Li2MgSnTe4 [I-4] by DFT-PBEsol -> calculated band gap 1.18 eV
Hf2P2PdRu [P-4m2, No. 115] by DFT (LDA) -> calculated band gap 0.57 eV
LaO6PtSb [P-31m, No. 162] by LC-ωPBE -> calculated band gap 8.20 eV
Br4K2Pb [C2/m, No. 12] by DFT-HSE06 -> calculated band gap 3.77 eV